{"formula": "adsorbate-free Ir (111) facet", "case": "Br atom (bonded to Si) of intact adsorbed SiBr4, coverage 0.98 per nm²", "xc": "r2SCAN ΔSCF on r2SCAN+rVV10 geometries", "remark": "not checked against measurements; at best metastable, as a reacted form is lower", "initial-state part of the Br 3d5/2 shift (relative to Br bonded to Si in gaseous SiBr4, after adding the adsorbate-free surface's work function) [eV]": -0.03}